Computed values

At the transition-state theory on r2SCAN+rVV10 level, the reaction Mo(PhEt)2 → Mo(PhEt)* + PhEt (Mo(PhEt)2 = bis(ethylbenzene)molybdenum) on amorphous SiO2 with 4.1 OH per 100 Å² of surface (surface cell area 1.45 nm², p = 10 Pa) (remark: this method missed its lab check on sticking probabilities; a lower path may exist; from a constrained structure, not a true saddle; one patch of a glass that a learned potential made; the slab has a lower form; with estimated vibrations) shows a base-10 logarithm of the per-site net rate in s⁻¹ at 150 °C, assuming no competing reactions of -17.3, a base-10 logarithm of the per-site net rate in s⁻¹ at 250 °C, assuming no competing reactions of -13.9, a base-10 logarithm of the per-site net rate in s⁻¹ at 350 °C, assuming no competing reactions of -11.9 and a base-10 logarithm of the per-site net rate in s⁻¹ at 450 °C, assuming no competing reactions of -10.5.